HISS gives ScPd2Ag (P4/mmm) (remark: without LO-TO splitting) a top zone-centre optical mode of 209 cm⁻¹.

r2SCAN+D3(BJ) gives GeBiTe3 (R-3) (+4.5% uniaxial strain along [1-100]) (remark: without LO-TO splitting) a top zone-centre optical mode of 289 cm⁻¹.